Computed values

When CdSiP2 (I-42d) is measured, the density is 3.97 g/cm³ (chalcopyrite, pycnometric) and a = 5.678 Å. When chalcopyrite CdSiP2 is calculated with r²SCAN, the ρ_calc is 3.956 g/cc, the average nearest-neighbor distance is 2.334 angstrom, the lattice parameter a is 5.695 angstrom, the c lattice constant is 10.48 angstrom and the mean Cd–neighbor distance (4 nearest neighbors) is 2.567 angstrom.
We ran r²SCAN on Si2GeC2 (Cm) and found that its ρ_calc is 4.128 g/cc, its average nearest-neighbor distance is 1.949 angstrom, its lattice parameter a is 17.15 angstrom, its unit-cell parameter b is 3.198 angstrom, its c lattice constant is 4.654 angstrom and its angle β between the conventional lattice vectors a and c is 105.6 deg.
We ran r²SCAN on In4SbAs3Sn4S4 (R3m) and found that its ρ_calc is 5.164 g/cc, its average nearest-neighbor distance is 2.660 angstrom, its lattice parameter a is 9.389 angstrom, its c lattice constant is 17.80 angstrom, its mean Sb–neighbor distance (4 nearest neighbors) is 2.878 angstrom and its mean As–neighbor distance (4 nearest neighbors) is 2.749 angstrom.
When LaCeCoNiN (Imma) is calculated with PBEsol, the ρ_calc is 7.769 g/cc, the average nearest-neighbor distance is 2.317 angstrom, the lattice parameter a is 7.024 angstrom, the unit-cell parameter b is 7.081 angstrom, the c lattice constant is 7.060 angstrom and the mean La–neighbor distance (2 nearest neighbors) is 2.568 angstrom.